Simulation summary

Q: What does r2SCAN on HSE06 geometries give for the Al_C-Be_C associate in cubic diamond (C) (charge +1, spin 1, about C3v symmetry, nucleus: Be with 6 C at 1.66 to 1.85 Å and 1 Al at 1.94 Å, part of the defect, 3.46 Å from the atom with the most spin)?
A: The ⁹Be isotropic hyperfine interaction constant a is 0.81 MHz, the axial hyperfine constant (A∥ − a_iso)/2 of the ⁹Be nucleus is 0.08 MHz, the e²qQ/h (⁹Be) is 1.10 MHz and the atomic spin population (Voronoi partitioning) is 0.017 electrons.

Task: estimate the PBEsol on HSE06 geometries result for Be_Ga in β-Ga₂O₃ (charge +1, spin 1, on the Ga site with 4 O at a mean 1.84 Å, about C1 symmetry, nucleus: Be with 4 O at 1.59 to 1.79 Å, part of the defect, 1.79 Å from the atom with the most spin) (remark: a lower, rearranged state exists).
Answer: ⁹Be isotropic hyperfine interaction constant a 2.45 MHz, axial hyperfine constant (A∥ − a_iso)/2 of the ⁹Be nucleus 0.41 MHz, e²qQ/h (⁹Be) -0.74 MHz and atomic spin population (Voronoi partitioning) -0.012 electrons

Task: estimate the hybrid DFT (HSE06) result for the Be_Al-Sc_Al associate in AlN (charge +1, spin 1, about C1 symmetry, nucleus: Be with 3 N at 1.67 to 1.71 Å, part of the defect, 2.57 Å from the atom with the most spin).
Answer: ⁹Be isotropic hyperfine interaction constant a 3.87 MHz, axial hyperfine constant (A∥ − a_iso)/2 of the ⁹Be nucleus -0.37 MHz, e²qQ/h (⁹Be) 1.98 MHz, η 0.52, atomic spin population (Voronoi partitioning) 0.005 electrons and PAW-sphere s spin population of the atom -0.006 electrons

Task: estimate the DD-PBE0 on HSE06 geometries result for the B_C-Be_Si associate in 4H-SiC [P6₃mc] (4H polytype, charge -2, spin 1/2, on the hexagonal site of Si and the quasi-cubic site of C, about Cs symmetry, nucleus: Be with 3 C at 1.85 Å and 1 B at 2.12 Å, part of the defect, 2.12 Å from the atom with the most spin).
Answer: ⁹Be isotropic hyperfine interaction constant a -6.33 MHz, axial hyperfine constant (A∥ − a_iso)/2 of the ⁹Be nucleus -3.32 MHz, e²qQ/h (⁹Be) 1.08 MHz and atomic spin population (Voronoi partitioning) 0.164 electrons

Q: What does hybrid DFT (HSE06) give for the Be_Ga-Fe_Ga associate in GaN (charge -1, spin 5/2, about C1 symmetry, nucleus: Be with 4 N at 1.82 to 1.84 Å, part of the defect, 3.13 Å from the atom with the most spin)?
A: The ⁹Be isotropic hyperfine interaction constant a is -0.46 MHz, the axial hyperfine constant (A∥ − a_iso)/2 of the ⁹Be nucleus is -0.35 MHz, the e²qQ/h (⁹Be) is -0.06 MHz, the atomic spin population (Voronoi partitioning) is 0.011 electrons, the PAW-sphere s spin population of the atom is 0.001 electrons and the l = 1 component of the spin population in the atom's PAW sphere is 0.004 electrons.